Simulation summary

At the GW (G0W0 from PBEsol) level, orthorhombic Cd2HgMgS4 (Pmm2) shows a theoretical bandgap of 1.76 eV.
According to PET-OMat-S (machine-learned potential), tetragonal Zr2WIn (P4/mmm) has a mean atomic volume of 20.7 A^3/atom.
According to HSE06, Ni3Ga2Zn (P-3m1) has a mean atomic volume of 11.9 A^3/atom.
In experiments on Ga2O3 (β, C2/m) at ambient pressure, the smallest direct gap is 4.9 eV (ARPES). At the LDA level, β-Ga2O3 (10 GPa) shows a theoretical min. direct gap of 2.541 eV.
According to HISS, tetragonal CaGeO (P4/nmm) has a density of states within about 0.2 eV of the Fermi energy of 0.223 states/eV per atom.
At the PBEsol level, cubic W2ZnO4 (Fd-3m) (-0.75% isotropic strain within the (111) plane) shows a lowest zone-center optical phonon frequency (negative if imaginary) of -347.3 1/cm.
According to r2SCAN, trigonal Cs3NaMoWO8 (P3m1) (+0.5% isotropic strain within the (0001) plane) has a lattice strain Δd/d_0 of the (0001) planes of -0.114 %.
According to PBEsol, monoclinic Au3Sn6Bi2Sb (C2/m) has a ΔH_f of -0.08 eV/atom.
According to r2SCAN, trigonal RbGeAs (P3m1) (using the KGeAs cell parameters) has a mean distance to the closest neighbouring atom of 2.805 Å and an average distance from the Rb site to its 6 nearest neighbors of 3.385 Å.
At the GFN1-xTB (tight binding) level, trigonal ordered In0.5Al0.5P (P3m1) (+1.5% isotropic strain within the (0001) plane) shows an energy relative to the unstrained structure of 4.363 meV atom⁻¹ and an average of the two in-plane principal stresses (tension taken as positive) of 1.962 GPa.
At the AM05 level, Ni5Pb (R32) shows a ΔH_f of 0.14 eV/atom.
At the PET-OMat-S (machine-learned potential) level, ScZr4NbSi4 (P4/m) shows a lowest zone-center optical phonon frequency (negative if imaginary) of 118.2 1/cm.
At the rMS-RPBEl level, trigonal WHfMoO6 (P312) shows a mean atomic volume of 11.6 A^3/atom.
According to rev-vdW-DF2, hexagonal GaBNAs (P-6m2) (0.5 GPa) has a lowest zone-center optical phonon frequency (negative if imaginary) of 31.61 1/cm.
At the SevenNet-0 (machine-learned potential) level, hexagonal ZnHf4InC2 (P-6m2) (remark: without LO-TO splitting) shows an ω_max(Γ) of 501 1/cm.
At the HSE06 level, cubic ScPdAg4 (F-43m) shows a theoretical bandgap of 0.00 eV.